Within a hydrogen-like model (on r2SCAN+rVV10's band mass), As_S in molybdenum disulfide (P63/mmc) (remark: a hydrogen-like estimate) is found to have an acceptor energy level E_A measured from the top of the valence band of 0.09 eV and an ionization energy of the deepest defect level, measured from the nearer band edge of 0.09 eV.
Cu_Zn in Ag2GeTe4Zn (I-4) was studied in a hydrogen-like model (on r2SCAN+rVV10's band mass) (remark: a hydrogen-like estimate), where its acceptor energy level E_A measured from the top of the valence band equals 0.03 eV and its ionization energy of the deepest defect level, measured from the nearer band edge equals 0.03 eV.
Within r2SCAN, against HSE06's band edges, Bi_Se in Be2CdSe3 (Fdd2) is found to have an acceptor energy level E_A measured from the top of the valence band of 1.57 eV and an ionization energy of the deepest defect level, measured from the nearer band edge of 1.57 eV.
Sb_Te in SeTe4Zn5 (P3m1) was studied in r2SCAN+rVV10, against HSE06's band edges (remark: with a trapped carrier that spread in a larger cell), where its acceptor energy level E_A measured from the top of the valence band equals 0.74 eV and its ionization energy of the deepest defect level, measured from the nearer band edge equals 0.74 eV.